Calculations on the (001) RbCuCl₃ surface (C2/c, no. 15) (Cl termination above Rb, from the bulk band edges) with r2SCAN yield a conduction band minimum below the vacuum level of 5.0 eV.

With r2SCAN, we obtain for the (101̄1) Sr₄IrO₆ surface (R3̄c, no. 167) (Sr termination above 2 O, from the bulk band edges) a conduction band minimum below the vacuum level of 2.9 eV.